{"formula": "Cd4SnGeO8", "sg": "C2/m, #12", "case": "neutral vacancy on the oxygen sublattice (next to 1 Ge), vs. pure elements, 28 atoms/cell", "xc": "HSE06", "formation energy [eV]": 2.93}